First-principles data

## Ce3GeO8 (space group I-42m), (102) slab
r2SCAN results
valence band maximum below the vacuum level: 6.30 eV

## Sn2Te3 (space group P-3m1)
isotropic Eliashberg theory in r2SCAN results
Tc (iso. Eliashberg, r2SCAN): 2.2 K

## Cr4SnS8 (space group F-43m)
r2SCAN results
largest atomic magnetic moment: 2.67 μ_B
spontaneous magnetization: 0.00 T
magnetic energy difference ΔE = E_other − EFM (lowest-energy other order): -5 meV per magnetic atom

## LuMn2 (space group Cmcm)
r2SCAN results
ΔHf: -0.11 eV atom⁻¹

## KAu3In4 (space group P4/mmm)
r2SCAN+rVV10 results
ΔHf: -0.30 eV atom⁻¹

## AuScSe2 (space group R-3m)
r2SCAN results
incompressibility: 58 GPa

## Y5Ga3 (space group P63/mcm)
r2SCAN results
net magnetic moment μ: 0.11 μB per atom

## Mn3Fe3Ga2 (space group Pmmm)
r2SCAN results
largest atomic magnetic moment: 3.41 μ_B
spontaneous magnetization: 0.00 T
absolute value of the spin polarization at EF: 0.00 %
magnetic energy difference ΔE = E_other − EFM (lowest-energy other order): -14 meV per magnetic atom

## Ba2Cu2CoO2S2 (space group I4/mmm)
r2SCAN results
cell volume per atom: 17.3 Å^3/atom

## Cu3AlSe4 (space group I-42m)
r2SCAN results
remark: metallic, and in good metals electrons carry most of the heat
average sound velocity vm: 2.02 km s⁻¹
fastest elastic wave speed in any crystal direction: 4.57 km s⁻¹
speed of the slowest acoustic mode in its slowest direction: 1.06 km s⁻¹
polycrystalline specific acoustic impedance ρv_L: 22.6 MRayl
amorphous limit of the lattice thermal conductivity at room temperature from the Cahill model: 0.54 W m⁻¹ K⁻¹

## zuktamrurite (iron diphosphide)
r2SCAN results
incompressibility: 188 GPa

## MnCrF5 (space group C2/c)
r2SCAN+U results
shear elastic modulus: 37 GPa
Young's modulus of elasticity: 96 GPa